First-principles data

Q: What does r2SCAN+rVV10 give for tetragonal cobalt(II) selenide (CoSe) [No. 136]?
A: The E_f is -0.21 eV/atom.
When CoSe (P63/mmc) is measured, the formation enthalpy is -14.6 kcal/mol (298 K).

Task: estimate the r2SCAN+U+rVV10 result for monoclinic SnNi3O5 [No. 8].
Answer: E_f -1.37 eV/atom

Q: What does rev-vdW-DF2 give for rhombohedral B6C2F12 [No. 148]?
A: The atomic volume is 12.6 Å³/atom.

Task: estimate the r2SCANh result for orthorhombic Ba3P2F4 [No. 21].
Answer: theoretical energy band gap 1.28 eV

Q: What does r2SCAN+U give for orthorhombic VMgBaF6 [No. 60]?
A: The E_f is -3.68 eV/atom.

Task: estimate the r²SCAN result for orthorhombic La2Ba3Sb4 [No. 20].
Answer: theoretical energy band gap 0.73 eV

Q: What does HSE give for hexagonal Al5C3N [No. 186]?
A: The theoretical lowest direct bandgap is 2.45 eV.

Task: estimate the r²SCAN result for hexagonal Be2W2C3 [No. 194].
Answer: atomic volume 8.8 Å³/atom

Task: estimate the HSE06+D3 result for Bi2CuCoO6 [P21/c].
Answer: E_f -0.99 eV/atom

Task: estimate the r²SCAN result for BaCa2O3 [P-3m1].
Answer: theoretical energy band gap 2.90 eV

Q: What does r²SCAN give for orthorhombic Y2Sr2O5 [No. 55]?
A: The theoretical lowest direct bandgap is 3.79 eV.

Q: What does r²SCAN give for hexagonal SnMn3Ti3Ge2 [No. 189]?
A: The E_f is -0.44 eV/atom.

Task: estimate the r²SCAN result for tetragonal Mo2Ta2C3 [No. 139].
Answer: E_f -0.42 eV/atom

Q: What does r2SCAN+rVV10 give for monoclinic HfNiTe4 [No. 10]?
A: The atomic volume is 26.1 Å³/atom.

Q: What does r²SCAN give for orthorhombic Rh4O3 [No. 47]?
A: The atomic volume is 11.6 Å³/atom.

Task: estimate the r²SCAN result for orthorhombic FeHfP [No. 62].
Answer: shear modulus μ 109 GPa and E 269 GPa